First-principles data

The (102) facet of LaCuOSe (lanthanum copper oxyselenide) (P4/nmm) was studied in the study of adsorption in HSE06+D4 (starting from r²SCAN+rVV10's structures), where its adsorption energy of CO by HSE06+D4 equals -0.58 eV.
Within the study of adsorption in HSE06+D4 (starting from r²SCAN's structures), a MoSBr(100) slab (F4̄3m) is found to have an adsorption energy of CO by HSE06+D4 of -1.34 eV.